PBE0-D3(BJ) predicts that gaseous RhF3 has a broken-symmetry singlet–triplet energy difference, E(BS singlet) − E(triplet) of 34.7 kJ/mol.

r2SCAN+rVV10 predicts that non-polar orthorhombic (Pbcn) Hf0.5Zr0.5O2 with Ti on 3.12% of the cation sites (stress-free, one quasi-random Zr16Hf15TiO64 cell) has a crystal volume per cation-sublattice site of 36.46 Å³.

r2SCAN gives a twin boundary on the (22-43) plane of WC-structure WC (remark: not checked against measurements) a work of decohesion to relaxed, pristine free surfaces of 4.44 J/m^2 and a single-crystal cleavage work parallel to the boundary planes of 8.71 J/m^2.

r2SCAN + SOC gives LuAu3Al7 [No. 167] (crystal structure from r2SCAN) a ρ₀λ product along a (constant mean free path approximation) of 24.0 ×10⁻¹⁶ Ω m², a ρλ along the c axis at constant λ of 58.7 ×10⁻¹⁶ Ω m² and a ratio λ/⟨σ⟩ of mean free path to direction-averaged conductivity (constant λ) of 29.9 ×10⁻¹⁶ Ω m².

HSE06 gives substitutional carbon on the oxygen site (C_O) in α-quartz silica [No. 154] (charge -1, spin 1/2, about C1 symmetry, nucleus: O with 2 Si at 1.60 to 1.65 Å, 2.81 Å from the atom with the most spin) a ¹⁷O isotropic hyperfine coupling constant of -8.30 MHz, an axial component of the ¹⁷O hyperfine tensor, (A∥ − A_iso)/2 of -4.82 MHz, an electric quadrupole interaction constant eQV_zz/h of O-17 of -5.01 MHz, an electric field gradient asymmetry parameter of 0.33, a Voronoi spin population of the atom of 0.029 electrons and a net s-electron spin within the atom's projector augmented-wave sphere of 0.001 electrons.

rev-vdW-DF2 predicts that decomposition of surface-bound CH3CHNCH3 to CH3CNCH3* and H* on Ru/Si-terminated CsCl-type RuSi (110) (remark: not checked against measurements) has a surface reaction energy ΔE, each adsorbate in its own cell of -0.07 eV.

PBEsol + Landauer transport predicts that Ta at the Σ3 (112)[1-10] symmetric tilt grain boundary in fcc Cu (substituting for Cu, 1.6 solute atoms per nm²) (remark: the same calculation in r2SCAN missed its lab check on pure metals' clean boundaries; may not be converged) has a ΔRA relative to the clean boundary of 0.418 fΩ m², an ASR (area-specific resistance) of 0.522 fΩ m², a mean electron reflection probability of 37.0 % and a Landauer conductance per unit area of 0.7098 ×10¹⁵ S/m².

ωB97M-V//ωB97X-D3(BJ) predicts that the gas-phase dissociation IrF2Cl⁺ → IrF2 + Cl⁺ (remark: not checked against measurements; a ground state's spin is unsure) has a fragmentation energy at 0 K of 4.88 eV.